{"compound": "the second intermediate in the aqueous cleavage of the Si-O bond of Si(OH)F2-OSi(OH)3 (a cluster model of SiO2) by water", "system": "3 further explicit waters, in pure water, associative path; at this point: adduct", "method": "B3LYP-D4/C-PCM", "Si–O(leaving group) distance [angstrom]": 1.661}
{"compound": "β-Si3N4(0001) with 6.0 NH2 and 6.0 NH per nm²", "system": "band of the free N-H stretch of weakly hydrogen-bonded NH2 bonded to Si (one mode per cell) at the reacting site after the step N-HfCl3* + NH3 → N-HfCl2(NH2)* + HCl (earlier: HfCl4 binds at N-H and loses Cl as HCl), 1.5 nm² cell", "method": "r2SCAN+rVV10", "remark": "not checked against measurements; the product may have lower forms", "per-cell infrared absorption intensity for light polarized normal to the surface [km/mol]": 0.8}
{"compound": "InGaZnO4 (amorphous, quench rate = 270 K/ps)", "system": "O atom (bonded to 1 Ga and 2 Zn at 1.77 to 1.91 Å), defect-free, quenched sample 5", "method": "HSE06 on r2SCAN geometries", "remark": "such values missed their lab check; a learned potential made the glass", "¹⁷O quadrupolar coupling constant C_Q [MHz]": 4.25}
{"compound": "beta-Ga2O3", "space_group": "C2/m, #12", "system": "magnesium incorporated on the gallium sublattice, charge +1, spin 1, on the Ga site with 6 O at a mean 2.00 Å, about C1 symmetry, nucleus: Ga with 4 O at 1.81 to 1.90 Å, 4.58 Å from the atom with the most spin", "method": "r2SCAN on HSE06 geometries", "nuclear quadrupole coupling constant (NQCC) of gallium-69 [MHz]": 28.6, "spin-up minus spin-down electron count in the atom's Voronoi cell [electrons]": -0.005}
{"compound": "gaseous IrI2", "system": "name: iridium diiodide", "method": "binary-encounter-Bethe (BEB) theory on Hartree-Fock orbitals with an ωB97M-V threshold", "remark": "not checked against measurements; Hartree-Fock's electronic state may differ from DFT's", "Maxwellian electron-impact ionization rate coefficient at T_e = 2 eV [m³/s]": 6.8e-16, "Maxwellian electron-impact ionization rate coefficient at T_e = 3 eV [m³/s]": 5.1e-15, "Maxwellian electron-impact ionization rate coefficient at T_e = 5 eV [m³/s]": 2.9e-14, "Maxwellian electron-impact ionization rate coefficient at T_e = 10 eV [m³/s]": 1.3e-13}
{"compound": "5-layer stack of InSe in AbbA BccB CaaC AbbA BccB stacking", "system": "sites lettered from the bottom, anions in capitals", "method": "r2SCAN+rVV10", "remark": "not checked against measurements", "mean electrostatic potential at the atomic positions in layer 2 referenced to that in layer 1 (bottom layer counted first) [mV]": 13.6, "net electron transfer from layer 1 to the overlying layer 2 [×10¹² cm⁻²]": 0.19, "mean electrostatic potential at the atomic positions in layer 3 referenced to that in layer 2 (bottom layer counted first) [mV]": 0.7, "net electron transfer from layer 2 to the overlying layer 3 [×10¹² cm⁻²]": 0.28, "mean electrostatic potential at the atomic positions in layer 4 referenced to that in layer 3 (bottom layer counted first) [mV]": -1.5, "net electron transfer from layer 3 to the overlying layer 4 [×10¹² cm⁻²]": 0.30}
{"compound": "5-atom Ta cluster on bare θ-TaN(0001), ending in Ta", "system": "lowest form found, unreacted with the surface", "method": "PBEsol", "remark": "the same calculation in r2SCAN+rVV10 missed its lab check", "cluster binding energy per atom vs. separated adatoms on the surface (positive = bound) [eV]": 0.90, "energy to remove one atom from the cluster as an isolated adatom [eV]": 1.16, "excess energy per atom relative to the bulk metal [eV]": 0.69, "average energy per atom needed to remove all atoms of the cluster from the surface to vacuum as free atoms [eV]": 8.24, "splitting energy into 3-atom + 2-atom adsorbed clusters [eV]": 1.10}
{"compound": "gas-phase dissociation BMe2(OEt)⁺ → BMe2⁺ + OEt", "method": "ωB97M-V//ωB97X-D3(BJ)", "remark": "not checked against measurements; a structure keeps a stray imaginary mode", "energy of dissociation at 0 K [eV]": 2.24}
{"compound": "Si", "space_group": "Fd-3m, #227", "system": "in shear on (111) along [-1-12], other stresses relaxed", "method": "r2SCAN", "ρv² of the slowest elastic wave under 14% shear strain [GPa]": 27.1, "ρv² of the slowest elastic wave under 21% shear strain [GPa]": 10.0}
{"compound": "hydroxylated monoclinic ZrO2(001), with 7.5 bridging OH per nm²", "system": "Hf atom (in Cl3Hf; bonded to 3 Cl, and to 3 O of the surface) of the adsorbed product of the step O-H* + HfCl4 → O-HfCl3* + HCl, coverage 0.93 per nm²", "method": "PBEsol ΔSCF on r2SCAN+rVV10 geometries", "remark": "its lab check passed, but had no case like this; its calibration, in a metal, may not carry over; the product may have lower forms; less sure for a transition metal in a compound", "Hf 4f7/2 XPS binding energy referred to the vacuum level of the surface before adsorption and calibrated to a single measured peak [eV]": 21.37}
{"compound": "Si3N4 on (111)-oriented Si", "system": "Si atom (bonded to 1 H at 1.46 Å and 3 N at 1.67 to 1.82 Å; 3.6 Å into the amorphous Si3N4 from the interface) in a stack", "method": "HSE06 ΔSCF", "remark": "atoms' shifts narrowly missed their lab check; one small model of the interface; the frozen core made Si's shifts 12% too large in test molecules; includes this model's interface dipole", "Si 2p binding energy shift relative to the average inside the Si layer [eV]": 2.50}
{"compound": "cubic ZnTe", "system": "carbon in an interstitial position", "method": "r2SCAN+rVV10 with HSE06 band edges", "remark": "a lower state may be missing; such peaks were too low in GaN", "free-to-bound emission peak (radiative hole capture, initial q = -1) [eV]": 0.86}
{"compound": "hexagonal BN", "system": "boron vacancy complexed with hydrogen in an interstitial position, at the measured lattice, charge 0, spin 1, about C2v symmetry, nucleus: N with 3 B at 1.44 to 1.45 Å, 2.36 Å from the atom with the most spin, mean of 2 alike, the lower in isotropic coupling's size of 2 such", "method": "DD-PBE0 on HSE06 geometries", "a_iso(¹⁴N) [MHz]": 6.73, "nitrogen-14 anisotropic hyperfine parameter (A∥ − a)/2 [MHz]": 1.49, "C_Q(¹⁴N) [MHz]": -0.39, "spin-up minus spin-down electron count in the atom's Voronoi cell [electrons]": 0.045}
{"compound": "the reaction Mo(N(CH3)2)4(g) + 8/3 AlH3(N(CH3)3)(g) → Mo(s) + 8/3 AlH2(N(CH3)2)(g) + 8/3 N(CH3)3(g) + HN(CH3)2(g) + 1/2 H2(g) + 1/6 N2(g) + 2/3 CH4(g)", "method": "CCSD(T) with measured sublimation enthalpies", "reaction enthalpy at 298 K [eV]": -1.26}
{"compound": "gas-phase ion-pair formation e⁻ + BCl3(thf) → BCl3⁻ + THF⁺ + e⁻", "system": "thf: tetrahydrofuran", "method": "ωB97M-V//ωB97X-D3(BJ)", "remark": "not checked against measurements", "thermochemical reaction threshold ΔE(0 K) [eV]": 9.59}
{"compound": "Sc-substituted polar orthorhombic ZrO2 with Sc on 6.25% of cation sites and 1.56% of the O sites vacant to compensate it", "system": "clamped to the polar phase's (111) plane at -2% biaxial strain, in its own lowest orientation, one quasi-random Zr30Sc2O63 cell", "method": "LDA", "remark": "not checked against measurements", "relative energy with respect to the ferroelectric Pca2_1 film [meV per formula unit]": -1.0}
{"compound": "pristine Pt(111)", "system": "surface Pt atom (bonded to 9 Pt; level with the surface's top heavy atom; one of 16 alike)", "method": "RPBE ΔSCF on r2SCAN+rVV10 geometries", "E_B(Pt 4f7/2) (E_F = 0, calibrated to one experimental line) [eV]": 70.70, "Pt 4f7/2 binding energy shift relative to the substrate peak [eV]": -0.36}
{"compound": "Ru(0001), with a quarter layer of O in hcp hollows (2×2)", "system": "Al atom (bonded to O and 2 C, and to O of the surface) of intact adsorbed AlMe2(OiPr), coverage 0.99 per nm²", "method": "r2SCAN on r2SCAN+rVV10 geometries", "Bader charge on Al in the ground state [e]": 2.35, "net Bader charge of the core-ionized aluminum atom, core-hole charge included [e]": 2.56, "Bader electrons gained by the adsorbate upon core-hole creation (overestimates the charge transfer)": 0.38}
{"compound": "carbon-doped InP (F-43m) with a dopant concentration of 7.3×10²⁰ atoms/cm³ (3.7% of the indium replaced)", "system": "periodic array of neutral dopants, at the undoped r2SCAN+rVV10 lattice, site symmetry 3m, no spin-orbit coupling", "method": "TASK on r2SCAN geometries", "remark": "not checked against measurements; another form is close in energy, and other methods may prefer it; one dopant per cell can't show mixed charge states", "no. of free carriers per dopant (host conduction or valence band)": 0.00}
{"compound": "surface reaction RhH(PF3)2_ads → RhH(PF3)_ads + PF3_ads over Rh(111)", "method": "harmonic transition-state theory on r2SCAN+rVV10//rev-vdW-DF2", "remark": "the same calculation in rev-vdW-DF2 missed its lab check on barriers; a bond is so stretched that an adsorbate may be little more than its pieces; a ligand is bound by another atom than usual; the slab's lower magnetic state isn't used", "log₁₀ of the forward rate constant k_f (s⁻¹) at 200 °C": 11.4, "log₁₀ of the forward rate constant k_f (s⁻¹) at 300 °C": 11.7, "log₁₀ of the forward rate constant k_f (s⁻¹) at 400 °C": 11.8}
{"compound": "gaseous RhMe(CO)3", "system": "name: tricarbonyl(methyl)rhodium", "method": "binary-encounter-Bethe (BEB) theory on Hartree-Fock orbitals with an ωB97M-V threshold", "remark": "not checked against measurements; Hartree-Fock's electronic state may differ from DFT's", "Maxwellian electron-impact ionization rate coefficient at T_e = 2 eV [m³/s]": 4.3e-16, "Maxwellian electron-impact ionization rate coefficient at T_e = 3 eV [m³/s]": 3e-15, "Maxwellian electron-impact ionization rate coefficient at T_e = 5 eV [m³/s]": 1.8e-14, "Maxwellian electron-impact ionization rate coefficient at T_e = 10 eV [m³/s]": 9.7e-14}
{"compound": "gaseous SeF4", "system": "name: selenium tetrafluoride", "method": "ωB97X-D3(BJ)", "vibrational zero-point energy [eV]": 0.267, "lowest harmonic wavenumber ν̃_min [cm-1]": 170, "highest harmonic frequency [cm-1]": 768}
{"compound": "elementary step *Ti(NH)F2 → *Ti(HF)NF on the N/Ti-terminated (100) surface of TiN", "method": "rev-vdW-DF2", "nitrogen-hydrogen distance in the activated complex (bond being broken) [angstrom]": 3.27, "fluorine-hydrogen distance in the activated complex (bond being formed) [angstrom]": 0.94, "TS imaginary mode frequency with a frozen slab (absolute value) [cm-1]": 175, "q_Bader(ads) at the TS [e]": -0.35, "zero-point energy contribution to the forward activation barrier [eV]": -0.02}
{"compound": "Langmuir–Hinshelwood step WO2Cl2* + BH2* → WO2Cl* + BH2Cl* on W(110)", "method": "rev-vdW-DF2", "remark": "an earlier saddle may be higher", "tungsten-chlorine distance in the activated complex (bond being broken) [angstrom]": 3.71, "chlorine-boron distance in the activated complex (bond being formed) [angstrom]": 2.23, "TS imaginary mode frequency with a frozen slab (absolute value) [cm-1]": 227, "q_Bader(ads) at the TS [e]": -2.16, "zero-point energy contribution to the forward activation barrier [eV]": 0.02}
{"compound": "zircon-type HfSiO4", "system": "silicon vacancy, net spin 1 μB at charge -1 and 2 μB at charge -2, in a metastable form at charge -1", "method": "r2SCAN", "remark": "may be a broken-symmetry spin state; one charge is never the lowest (negative U); the spin is unsure; this method missed its lab check", "(-1/-2) level relative to the valence band maximum [eV]": 1.44, "(-1/-2) level's depth below the conduction band minimum [eV]": 4.55}
{"compound": "amorphous In-Ga-Zn-O (In:Ga:Zn = 1:1:2)", "system": "Zn atom (bonded to 4 O at 1.90 to 2.03 Å) (the lower in coupling of 2 such), defect-free, quenched sample 1", "method": "LAK on r2SCAN geometries", "remark": "such values missed their lab check; a learned potential made the glass; the sign means little, as η is near 1", "⁶⁷Zn NQCC (C_Q) [MHz]": 14.2}
{"compound": "BaRh2B2", "space_group": "I4/mmm, #139", "system": "r2SCAN structure", "method": "r2SCAN+SOC + Boltzmann transport with a constant relaxation time", "remark": "the same calculation in r2SCAN missed its lab check on Hall coefficients for a constant mean free path; the mean Hall coefficient's sign depends on the scattering that is assumed", "weak-field ordinary Hall coefficient at 295 K with the magnetic field along the a axis [×10⁻¹⁰ m³/C]": -9.15, "ordinary Hall coefficient R_0 in the low-field limit (T = 295 K, H ∥ c, negative for electrons) [×10⁻¹⁰ m³/C]": 14.1, "ordinary ⟨R_H⟩ (295 K, B → 0, orientation average) [×10⁻¹⁰ m³/C]": -1.39}
{"compound": "electron-attachment-induced fragmentation of vapor-phase GaBrI into GaBr⁻ and neutral I", "method": "B2GP-PLYP-D3(BJ)//ωB97X-D3(BJ)", "remark": "not checked against measurements", "thermochemical reaction threshold ΔE(0 K) [eV]": 0.72}
{"compound": "Al on Hf's site in a stack of monoclinic HfO2(010) between W(110) electrodes", "system": "3.0 Å from the electrode's outer plane at interface 1, at a site bonded to 5 O, 9.4×10¹³ per cm²", "method": "r2SCAN", "remark": "one site in one model; only its sign was checked against measurements", "change in the barrier to electrons at the gate electrode (positive when the effective work function goes up) [eV]": 0.06}
{"compound": "α-quartz SiO2(0001) with 9.7 geminal silanols per nm²", "system": "etch step (*O)Si(OH)3 + H2O(g) → *OH + Si(OH)4(g) (H2O breaking the last Si-O back bond, with a neighbouring group of the surface as the proton's relay; once the site has reacted with 1 H2O), 1.44 nm² cell", "method": "HSE06-D3(BJ)//r2SCAN+rVV10 with a ωB97M-V cluster correction", "remark": "not checked against measurements", "reactant adsorption energy (negative if bound) [eV]": -0.60, "net energy change from isolated reactants to isolated products [eV]": 0.84, "reaction energy from separated reactants to adsorbed products [eV]": -0.18, "desorption energy of the gas-phase product [eV]": 1.03}
{"compound": "fluorine adatom layer on the Ti5Si3(0001) surface exposing both silicon and titanium", "system": "1.44 nm² cell", "method": "optB88-vdW//rev-vdW-DF2", "remark": "not checked against measurements; the surface itself rearranges; at best metastable in rev-vdW-DF2; its magnetic state may differ from rev-vdW-DF2's; the program warned about an electronic state; may be far too high, as forms that rebuild the surface were set aside", "average formation energy per adsorbate at a coverage of 18.1 nm⁻², relative to gas-phase F2 [eV]": -3.77}
{"compound": "amorphous In-Ga-Zn-O (In:Ga:Zn = 1:3:6)", "system": "Zn atom (bonded to 5 O; 3.56 Å from the defect) at an O vacancy holding one H (charge +1; as H on metal; the missing O was bonded to 1 In, 1 Ga and 2 Zn; nearest metals Ga at 1.9 Å, Zn at 2.0 Å, Zn at 2.4 Å, In at 2.8 Å and Zn at 3.6 Å)", "method": "r2SCAN", "remark": "not checked against measurements; a learned potential made the glass; without the cell's charged background, about 0.2 eV higher per unit of positive charge; with the core hole its sign may differ", "initial-state Zn 1s binding energy relative to the average for zinc in the defect-free film [eV]": 0.16, "Zn 1s binding energy shift without final-state effects, relative to the same atom in the absence of the defect [eV]": 0.06}